1. MnCl2 bulk phase in R-3m, etch reaction MnCl2(s) + 2 CF3COOH(g) → Mn(CF3COO)2(g) + 2 HCl(g): HSE06-D3(BJ)//r2SCAN+rVV10 (remark: only r2SCAN+rVV10 has a lab check's verdict) overall reaction energy, normalized per atom removed 2.80 eV
2. amorphous In-Ga mixed oxide with a molar In-to-Ga ratio of 1:2, Ga atom (neighbours O at 1.82, 1.95, 2.05 and 2.18 Å; H at 1.54 Å; nearest metal Ga at 2.74 Å; 1.54 Å from the defect) at an O vacancy holding one H (charge -1; as H on metal; the missing O was bonded to 1 In and 2 Ga; nearest metals Ga at 1.5 Å, In at 1.6 Å, Ga at 2.3 Å, Ga at 3.3 Å and In at 3.4 Å): r2SCAN (remark: not checked against measurements; a learned potential made the glass; metals trap two of the electrons, and in HSE06 such forms are almost never as stable as charge +1; without the cell's charged background, about 0.2 eV higher per unit of positive charge; with the core hole its sign may differ) initial-state ΔBE(Ga 1s) vs. the Ga mean in the defect-free film 0.35 eV, change in the atom's initial-state Ga 1s binding energy on introducing the defect 0.05 eV
3. Si–O bond cleavage in Si(OH)2F-OSiH3 (a cluster model of SiO2) by H3PO4 in aqueous solution, 1 further explicit water, etchant at 1 mol/L, associative path: ωB97M-V/SMD//B3LYP-D4 (remark: this method missed its lab check) G(reactant complex) − G(separated reactants) at 25 °C 11.9 kJ mol⁻¹, Gibbs free energy change at 25 °C from the separated reactants to transition state 1 (Si-O bond-forming step) 28.6 kJ mol⁻¹, free energy of intermediate 1 (adduct) at 25 °C with respect to the separated reactants 24.0 kJ mol⁻¹, ΔG‡(TS2, H transfer) measured from the separated reactants at 25 °C 57.5 kJ mol⁻¹, Gibbs free energy of the second intermediate (adduct) relative to the separated reactants at 25 °C 53.0 kJ mol⁻¹, Gibbs energy ΔG of the post-reactive complex relative to the reactants at infinite separation (25 °C) 28.7 kJ mol⁻¹
4. Si2H6* → SiH3SiH2* + H* on the Si-terminated MnP-type RhSi(011) surface (b < a < c setting) with 12.6 Si nm⁻² preadsorbed, lateral cell area: 1.58 nm²: r2SCAN+rVV10//rev-vdW-DF2 (remark: not checked against measurements; the search may have missed a lower arrangement of the layer) reaction energy relative to isolated adsorbed species, without coadsorbate interactions -1.00 eV
5. elemental silicon (Si), B-Al pair (B_Si–Al_Si), spin state with total moment 0 μB for defect charge 0 and 1 μB for defect charge -1: HSE06 (0/−) defect level above the top of the valence band 0.08 eV, (0/−) defect level below the bottom of the conduction band 1.06 eV
6. a Ga dangling bond (backed by two As and one O) near the interface of Al2O3 on cation-terminated In0.5Ga0.5As(001), 0.5 Å into the In0.5Ga0.5As from interface 1, the upper cation-terminated (001) face of In0.5Ga0.5As against Al2O3, total charge 0, reaction: Ga• + HF → Ga-F + H: RPBE (remark: one path at one site in one model; the released atom ends up bonded, not free; an end point may not be fully relaxed; more than one step, with one saddle converged; not checked against measurements) energy at the top of the minimum-energy path relative to the unreacted neutral dangling bond and isolated HF 0.72 eV
7. Gd replacing Al at the 180° (10-10) DW in wurtzite-phase AlN, zigzag IDB*, defect charge 0 e, 1 defect/185 Å² of domain wall, wall constrained to stay flat while moving: r2SCAN on r2SCAN+rVV10 geometries (remark: not checked against measurements) Ea for the wall step through the defect, easier direction 5.979 eV, domain-wall step barrier through the defect, harder direction 6.116 eV, overall migration barrier of the domain wall past the defect in the easier direction 6.091 eV, overall energy barrier for the domain wall to pass the defect, harder direction 6.135 eV, clean-wall barrier for an equal wall area 6.017 eV
8. slab of GaN with Si3N4-covered polar faces, Si atom (bonded to 4 N at 1.66 to 1.76 Å; 3.4 Å from the defect's centre; 3.3 Å into the amorphous Si3N4 from the interface at the N face (000-1) of GaN) at an N vacancy (charge -1; 4.0 Å into the amorphous Si3N4 from the interface at the N face (000-1) of GaN) in a stack: r2SCAN ΔSCF on HSE06 geometries (remark: atoms' shifts narrowly missed their lab check; one small model of the interface; a bond of the stack has broken; the frozen core made Si's shifts 12% too large in test molecules) Si 2p binding energy shift with respect to the same atom without the defect -0.32 eV
9. gaseous AuMe2, name: dimethylgold: binary-encounter-Bethe (BEB) theory on G0W0 levels//ωB97X-D3(BJ) (remark: not checked against measurements) σ_ion (total, electron impact, 10 eV) 0.194 Å², σ_ion (total, electron impact, 12 eV) 0.869 Å², σ_ion (total, electron impact, 15 eV) 2.52 Å², σ_ion (total, electron impact, 20 eV) 5.72 Å², σ_ion (total, electron impact, 30 eV) 9.93 Å², σ_ion (total, electron impact, 50 eV) 13.2 Å²
10. bulk ZnSe (F-43m) in which P substitutes for 6.25% of the Se (N_P = 1.4×10²¹ cm⁻³), periodic neutral impurities, r2SCAN lattice of the undoped host: r2SCAN (remark: not checked against measurements) spin-orbit correction to the Fermi level's depth below the valence band maximum of the undoped host with rigid bands at the same hole density 0.102 eV
11. amorphous In-Ga-Zn oxide (In:Ga:Zn = 2:1:3), In atom (bonded to 6 O; 3.61 Å from the defect) at an O vacancy (charge +2; the missing O was bonded to 1 In, 1 Ga and 2 Zn; nearest metals Zn at 2.2 Å, Ga at 2.3 Å, Zn at 2.4 Å, In at 2.6 Å and Zn at 3.4 Å): LAK on r2SCAN geometries (remark: such values missed their lab check, which had only other elements; a learned potential made the glass) ¹¹⁵In nuclear quadrupole coupling constant (C_Q) -243 MHz
12. the reaction Ru(PhEt)(chd)* → Ru(PhEt)* + chd* on Ru(10-15) precovered with 5.9 NH per nm², 1.69 nm² cell, PhEt: ethylbenzene, chd: 1,3-cyclohexadiene: rev-vdW-DF2 (remark: this method missed its lab check on clean surfaces' barriers; a bond is so stretched that an adsorbate may be little more than its pieces; the layer rearranges into a higher form than its reference, and a lower one may exist; an adsorbate's ring lies on the surface, and has nearly left its metal; it may split as it lands; the search may have missed a lower arrangement of the layer; no saddle, as the path falls straight to the products) energy of the highest point on the proposed path relative to the adsorbed reactant 0.02 eV
13. molybdenum (Mo) in Im-3m, interstitial-substitutional C-Cl pair (Cl on the Mo site), 108-atom host supercell, defects separated by 2.39 Å, no host atom adjacent to both, 5 molybdenum atoms next to the carbon: r2SCAN (remark: not checked against measurements; the interaction reaches far, so further shells and periodic images may matter) E_bind (> 0 attractive, < 0 repulsive) 0.904 eV
14. MgO in Fm-3m, Na on Mg's site next to a vacancy of Mg, charge +1, spin 2, about C2v symmetry, nucleus: Na with 6 O at 2.21 to 2.25 Å, part of the defect, 2.25 Å from the atom with the most spin: PBEsol on HSE06 geometries (remark: the isotropic part lacks core polarization) isotropic ²³Na HFCC -2.60 MHz, ²³Na dipolar hyperfine coupling T (A∥ = a_iso + 2T) -0.31 MHz
15. the gas-phase silylation ScCp2Cl + SiH4 → Sc(SiH3)CpCl + CpH: PBE0-D3(BJ)//ωB97X-D3(BJ) (remark: not checked against measurements) heat of reaction ΔH at 298 K 206.6 kJ mol⁻¹
16. hexagonal La2O3 in P-3m1, Sn on La's site, net spin 0 μB at charge +1 and 1 μB at charge 0, in a metastable form at charge +1: HISS (remark: one charge is never the lowest (negative U)) generalised configuration coordinate offset ΔQ between the +1 and 0 charge states 3.74 amu^½ Å, largest shift in atomic position between the relaxed +1 and 0 charge states 0.21 Å
17. rock-salt PbSe in Fm-3m, interstitial B: DD-RSH-CAM (remark: a lower state may be missing; a further charge may be stable; this method missed its lab check) most positive thermodynamically stable charge state 3 e, lowest stable defect charge state 0.00 e
18. β-Si3N4(0001) with surface densities of 6.0 nm⁻² for NH2 and 6.0 nm⁻² for NH, band of the N-H stretch of weakly hydrogen-bonded NH bonded to two Si (one mode per cell) at the reacting site after the step N-H* + MoCl5 → N-MoCl4* + HCl, A_cell = 1.5 nm²: rev-vdW-DF2 (remark: other bonds also changed, which the equation doesn't show; the product may have lower forms) avg. bond length (stretching bonds) 1.026 Å
19. rutile titanium(IV) oxide in P4_2/mnm, Mo dopant on a Ti site (Mo_Ti), charge +1, spin 1/2, about Cs symmetry, nucleus: Ti with 6 O at 1.91 to 2.02 Å, 2.99 Å from the atom with the most spin, mean of 2 alike: PBEsol on HSE06 geometries (remark: its structure isn't quite that of the measured centre) ∫(ρ↑ − ρ↓) dV over the atom's Voronoi cell 0.033 electrons
20. amorphous In-Zn mixed oxide with a molar In-to-Zn ratio of 5:1, O atom (neighbours In at 2.14 Å (which has 6 O), In at 2.16 Å (6 O), In at 2.17 Å (5 O), In at 2.21 Å (5 O); 3.04 Å from the defect) at an O vacancy (charge 0; the missing O was bonded to 3 In; nearest metals In at 2.3 Å, In at 2.3 Å, In at 2.4 Å, In at 2.8 Å and In at 3.2 Å), spectrum broadened by 1 eV, photon energies calibrated using the experimental ZnO peak: LAK with a full core hole on r2SCAN geometries (remark: such values missed their lab check; a learned potential made the glass) E_onset (O K-edge, σ = 0.25 Mb) 531.48 eV, center of gravity of the O K-edge absorption from 528 to 548 eV 538.53 eV, E_peak (O K-edge XAS, peak 1 of 3) 533.6 eV, photon energy of O K-edge absorption peak 2 of 3 537.6 eV, O K-edge XANES peak position (peak 3 of 3) 540.4 eV
21. cadmium(II) selenide (CdSe) in P6_3mc, wurtzite-type, stretched along [2-1-10] with transverse and shear stresses relaxed to zero: PBEsol tensile stress (true) at 15% extension 4.63 GPa, tensile stress (true) at 17.5% extension 4.94 GPa, tensile stress (true) at 20% extension 5.08 GPa, tensile stress (true) at 22.5% extension 4.96 GPa
22. SnO2 (amorphous), reaction Sn-O + NH3 → Sn-NH2 + H-O of one molecule with one Sn-O bond, attack at the Sn of one SnO5 unit, 2.07 Å bond taken as typical, leaving O shared by 3 Sn at 113° and 128° to this bond: PBE0-D3(BJ) on r2SCAN+rVV10 geometries (remark: not checked against measurements; a learned potential made the glass; other bonds change too; the search is unsure in glasses with a metal; includes a lasting rearrangement of the glass) pre-reaction complex (PRC) formation energy from the free gas molecule and the empty glass host 1.40 eV
23. C dangling bond (backed by three C, a C on a Si site of the top layer) with Sb in place of the C near the interface of SiO2 on the polar faces of 4H-SiC (model 4), 1.1 Å from the SiO2/4H-SiC(0001) Si-face interface (interface 1), on the 4H-SiC side: HSE06 (remark: one site in one model; this method missed its lab check) isotropic hyperfine coupling constant A_iso of the 121Sb nucleus with the most spin density, charge state +1 2821.2 MHz
24. layered hexagonal Al0.67Sc0.33N alloyed with Mg and Si (8.33% and 8.33% of the cation sublattice, respectively), flat layers imposed, zero external stress, random alloy modelled by one Al24Sc16Si4Mg4N48 SQS: r2SCAN (remark: not checked against measurements) cell parameter a 3.445 Å, lattice parameter c 4.285 Å
25. rearranged form of fluorinated α-Al2O3(1-102), with terminal F and bridging F, after adsorbing 6.6 HF per nm², A = 1.22 nm² per surface cell: r2SCAN+rVV10 (remark: a rebuilt layer, which a real surface needn't reach) average Bader atomic charge before the modification, for lifted surface Al bonded to 2 of the added F 2.62 e, mean net Bader charge after modification, lifted surface Al atoms bonded to 2 added F atoms 2.64 e, mean length of the intact back bonds to F, O before the modification (lifted surface Al bonded to 2 F of the added atoms) 1.818 Å, mean length of the intact back bonds to F, O after the modification (lifted surface Al bonded to 2 F of the added atoms) 1.819 Å
26. lone Mn adatom on an octahedrally coordinated (1T) HfSe2 monolayer: r2SCAN+rVV10 (remark: may depend on the cell and k-mesh) closest Se separation at the energetically most favourable adsorption site 2.40 Å, height h at the preferred adsorption site, above the top atom of the clean surface 0.84 Å, q_Bader at the most stable adsorption site 1.01 e, Hirshfeld spin moment (absolute value) of the adsorbed atom at its global-minimum adsorption site 4.24 Bohr magnetons
27. amorphous mixed oxide of indium, gallium and zinc in the atomic proportions 3:2:1, Ga atom (bonded to 4 O at 1.82 to 1.86 Å), undefected host, quenched structure no. 7: r2SCAN (remark: such values missed their lab check; a learned potential made the glass; the sign means little, as η is near 1) nuclear quadrupole coupling constant C_Q of ⁷¹Ga 8.0 MHz, electric-field-gradient (EFG) asymmetry η 0.93
28. near-interface C_O plus H in an a-HfO2/a-In3GaZn2O8 stack, 6.4 Å from interface 2 on the amorphous In3GaZn2O8 side: HSE06 (remark: one site in one model; the passivant doesn't stay bonded at the defect) M_tot (spin) for charge state +7 0.00 Bohr magnetons
29. GeS2 (amorphous), one Cl2 molecule, at the migration bottleneck of one glass model, centred 1.91 Å from the nearest atom before gas insertion, tightest contact 3.06 Å from guest Cl to host S: r2SCAN+rVV10 (remark: a learned potential made the glass; for the intact gas, which may also react with the glass) length of the diffusive jump over the energy barrier 1.5 Å, maximum net host-atom displacement Δr_max for the jump 1.4 Å, saddle-point energy of that single hop relative to its higher-energy endpoint (lower-precision settings) 0.10 eV, single-hop migration barrier from the deeper site (coarser settings) 0.15 eV
30. gaseous BMe2(iPr), name: isopropyldimethylborane: binary-encounter-Bethe (BEB) theory on G0W0 levels//ωB97X-D3(BJ) (remark: this method missed its lab check) peak total electron-impact ionisation cross-section 17.6 Å²
31. the reaction AlH(CH3)2Cl* → AlH(CH3)2* + Cl* on Al-terminated Ni2Al3(10-11): r2SCAN+rVV10//rev-vdW-DF2 (remark: this method puts whole depositions too far uphill) reaction energy relative to isolated adsorbed species, without coadsorbate interactions -0.11 eV
32. zinc-blende Si0.5Ge0.5, Au dopant on a Si site (Au_Si), an ordered alloy, charge +1, spin 1, about C1 symmetry: DD-PBE0 on HSE06 geometries (remark: the ground state is unsure) sum of Au atomic spin populations 0.29 electrons, sum of Ge atomic spin populations 1.11 electrons, sum of Si atomic spin populations 0.59 electrons